Simulation summary

Q: What does r2SCAN linear response give for the lithium manganese arsenide LiMnAs (P4/nmm) (transition: Néel)?
A: The Weiss constant θ from linear-response Jij is -3221 K.

Q: What does r2SCAN linear response give for the sodium iron oxide NaFe5O8 (P4332)?
A: The Weiss constant θ from linear-response Jij is -1257 K.

Task: estimate the r2SCAN linear response result for the potassium iron oxide KFe5O8 (P4332).
Answer: Weiss constant θ from linear-response Jij -1175 K, Curie temperature TC in the mean-field approximation (linear-response method) 1274 K and spin stiffness D from linear-response theory 1252 meV Å²